## vanadium molybdenum oxide (V3MoO6) in R3, +2.4% biaxial strain parallel to (0001), zero out-of-plane strain
PBEsol results
remark: doubtful
magnetization M: 0.31 Bohr magnetons per atom

## vanadium diselenide, two-dimensional crystal
LDA results
magnetization M: 0.00 Bohr magnetons per atom

## α-FeSO4 in Cmcm, +2.4% uniaxial strain along [100], other dimensions held
PBE results
magnetization M: 0.67 Bohr magnetons per atom

## sodium manganese trifluoride in Pm-3m
PBEsol results
remark: not the ground state
magnetization M: 1.00 Bohr magnetons per atom